DFT results

BaZrN2 (P4/nmm), interstitial N; r²SCAN with HSE06 band edges (remark: further charges may be stable); PL peak position for radiative hole capture by the 0 charge state: 0.61 eV; emission FWHM at 300 K for hole capture in charge state 0: 0.59 eV